First-principles data

According to r²SCAN, Mg$_3$ZnTe$_4$ in P$\bar{4}$3m (remark: without LO-TO splitting) has a highest zone-center phonon frequency of 275 cm-1.
At the r²SCAN level, HfZr$_3$C$_2$N$_2$ in Cmmm shows a lattice constant a of 6.551 Å, a lattice constant b of 9.260 Å, a lattice constant c of 3.275 Å, a density of 8.428 g/cm³ and a mean distance to the nearest neighbour of 2.307 Å.